Calculated properties

| formula | space group | method | remark | ΔE_mix vs. Pm-3m YAl and Pm-3m NiAl [meV atom⁻¹] |
|---|---|---|---|---|
| Al4NiY3 | Im-3m | r2SCAN | doubtful: the cell and its end members may not have kept one structure | 334.7 |
| Al4Ni3Y | Im-3m | WC | doubtful: it includes the strain energy of another functional's geometry | 539.0 |